- tetragonal OSZr (P4/nmm, no. 129), (100) face, 5.4 Å thick: SevenNet-0+D3(BJ) (machine-learned potential) surface energy 1.46 J/m2
- Hg2MgS2Se (P3m1, no. 156), (11-20) face, 6.4 Å thick: MACE-MPA-0 (machine-learned potential) surface energy 0.27 J/m2